First-principles data

O vacancy with added H near the interface of Al2O3 on InP(001) terminated by In, 0.1 Å into the amorphous Al2O3 from interface 1, the upper cation-terminated (001) face of InP against Al2O3 by HSE06 (remark: one site in one model; shallow levels aren't counted; the passivant doesn't stay bonded at the defect; a nearby site is lower; a lower state of another sort isn't counted; includes a wider rearrangement of the stack) => stable charge with the Fermi level at the VBM of InP 3 e, stable charge with the Fermi level at the CBM of InP 1 e